Calculated properties

Task: estimate the AM05 result for ordered Mg0.5Cd0.5SiAs2 in I-4, No. 82.
Answer: theoretical electronic band gap 1.12 eV